GGA-PBEsol predicts that rhombohedral Pt₆TeSe₅ (space group R32) has a density of states within about 0.4 eV of the Fermi level of 0.526 states/eV per atom.
TPSS predicts that tetragonal Al₁₀RhTi₅ (space group P4mm) has a density of states within about 0.4 eV of the Fermi level of 0.519 states/eV per atom.